First-principles data

Q: What does DFT-r2SCAN give for the (022̄1) surface plane of Sc₄Ir₃ (R3̄, #148)?
A: The surface energy is 1.6 J/m².

Q: What does DFT-r2SCAN give for the (051) surface of Ho2Th (Immm)?
A: The surface energy is 1.1 J/m².

Q: What does r2SCAN+U give for the (0 1 1) surface plane of Mg₁₁Mn₂O₁₃ (Immm, #71)?
A: The surface energy is 1.2 J/m².

Q: What does DFT-r2SCAN give for the (101̄2) surface plane of SmGa₂ (P6/mmm, #191)?
A: The surface energy is 1.4 J/m².

Q: What does DFT-r2SCAN give for the (221) surface of HfZn2Sn (P4/mmm)?
A: The surface energy is 1.1 J/m².

Q: What does DFT-r2SCAN give for the (11-21) surface of ThFeCo4 (P-6m2)?
A: The surface energy is 1.9 J/m².

Q: What does DFT-r2SCAN give for the (0 0 1) surface plane of Ag₂HgSnSeS₃ (Cm, #8) (remark: may be polar)?
A: The surface energy is 0.8 J/m².

Task: estimate the r2SCAN+rVV10 result for the (011̄2) surface plane of ZnSnF₆ (R3̄, #148) (remark: may be polar).
Answer: surface energy 1.9 J/m²